DFT results

Calculations on C7H12ClNO3S (P-1) with r²SCAN+rVV10 shifted to the HSE06 gap yield a long-wavelength index of refraction of 1.73, a clamped-ion dielectric permittivity ε(∞) of 3.01, a real part of the complex refractive index at 589 nm of 1.78, a double refraction at long wavelengths of 0.284, a birefringence at 589 nm of 0.328 and an Abbe number of 22.

With r²SCAN+rVV10, we obtain for C13H8BrN3O (P-1) an unsigned quadrupole coupling constant (QCC) of Br of 657 MHz and a highest ν_NQR(Br) of 329 MHz.

Calculations on Fe3Pd8 (C2/m) with r²SCAN yield a net magnetization of 0.90 T and a degree of spin polarisation at the Fermi energy of -50 %.

With r²SCAN, we obtain for YPd4Ag (F-43m) a reflectance at a wavelength of 450 nm of 58 %, a reflectance at a wavelength of 550 nm of 56 %, a reflectance at a wavelength of 633 nm of 57 % and a reflectance at a wavelength of 650 nm of 57 %.

Calculations on YNiRhIn (F-43m) with r²SCAN yield a magnetization M of 0.14 μB/atom.

With HSE, we obtain for rhombohedral Fr3Cu3Sb2 (R-3m, rhombohedral) a calculated direct band gap of 1.82 eV, a calculated electronic band gap Eg with SOC included of 1.81 eV and a calculated minimum direct band gap with spin-orbit coupling of 1.81 eV.

Calculations on Mo4Fe3 (P6/mmm) with r²SCAN yield an electron occupation of the 4d subshell per molybdenum atom of 5.3, an EF-referenced center of mass of the occupied Mo 4d partial DOS of -2.67 eV, an electron occupation of the 3d subshell per iron atom of 6.7 and an EF-referenced center of mass of the occupied Fe 3d partial DOS of -2.70 eV.

Calculations on HfZrCoCu (Amm2) with r²SCAN yield an average volume per atom of 16.7 Å³ per atom.

Calculations on cubic In3GaP4 (P-43m, cubic) with r²SCAN shifted to the HSE06 gap yield an α_direct at λ = 589 nm of 4.1 per μm and a maximum theoretical PV efficiency for a 0.5-micrometer-thick absorber (direct absorption only) of 28.6 %.

Calculations on hexagonal Sc3RhIn3Ge2 (P-62m, hexagonal) with r²SCAN yield a DOS at EF of 0.31 per eV per atom.

Calculations on PdSc6Se3S2 (C2/m) with r²SCAN yield an electron occupation of the 4d subshell per palladium atom of 9.2, an EF-referenced center of mass of the occupied Pd 4d partial DOS of -3.84 eV, an electron occupation of the 3d subshell per scandium atom of 1.9, an EF-referenced center of mass of the occupied Sc 3d partial DOS of -3.06 eV, an electron occupation of the 4p subshell per selenium atom of 4.8 and an EF-referenced center of mass of the occupied Se 4p partial DOS of -4.91 eV.

With r²SCAN, we obtain for tetragonal SrMg6Ag2 (P4/mmm, tetragonal) a color coordinate L* of 92, a CIELAB red-green coordinate a* of 0.00, a b* of -2 and a chroma C* of 2.